Mg3SnPb2As3Sb3 (space group Cm), on the lattice of Cd3SnPb2As3Sb3
functional: PBEsol
bulk elastic modulus: 35 GPa